{"formula": "Ru(acac)3 adsorbed on Ru(0001), with a full layer of H in fcc hollows", "case": "coverage 0.63 × 10¹⁴ cm⁻², molecular state", "xc": "vdW-DF2", "remark": "not checked against measurements", "energy of adsorption, negative when adsorption is favorable [eV]": -0.70}
{"formula": "gas-phase SbH2Br fragmenting into SbH2 and atomic bromine", "xc": "CCSD(T)//ωB97X-D3(BJ)", "remark": "not checked against measurements", "bond strength (BDE, 0 K) [eV]": 2.63}
{"formula": "one V atom on ideal, vacancy-free freestanding monolayer graphene", "xc": "HSE06+rVV10 on r²SCAN+rVV10 geometries", "remark": "the same calculation in r2SCAN+rVV10 missed its lab check", "depth of the deepest binding site below the free-atom energy (positive if bound) [eV]": 0.76, "ETS − E_free atom for penetration through the sheet [eV]": 6.55}
{"formula": "gas-phase protolysis Rh(cod)Cp + HCOOH → Rh(HCOO)(cod) + CpH", "case": "cod: 1,5-cyclooctadiene", "xc": "PW6B95-D3(BJ)//ωB97X-D3(BJ)", "remark": "the same calculation in ωB97M-V missed its lab check on activation energies; part of the path wasn't followed, so the barrier may be higher", "singlet TS enthalpy relative to isolated reactants (T = 298 K) [kJ mol⁻¹]": 102.0}